Calculated properties

Compound; Space group; Theory; Remark; Result
orthorhombic SiO2 (silica); Imma, orthorhombic; revPBE+D3(BJ); doubtful; hole mass (harmonic mean over directions) 1.941 m_e
cubic Ca6BiPbN2; Fm-3m, cubic; DFT-LDA; -; volume 22.2 Å³/atom